Simulation summary

When SiH3Cl adsorbed on Ru(0001), with a full layer of H in fcc hollows (coverage 0.99 per nm², intact) is calculated with r²SCAN+rVV10, the shortest nonbonded distance from adsorbate Cl to surface Ru is 3.84 Å, the largest change in Si-Cl bond length on adsorption is 0.005 Å and the largest change in Si-H bond length on adsorption is 0.002 Å.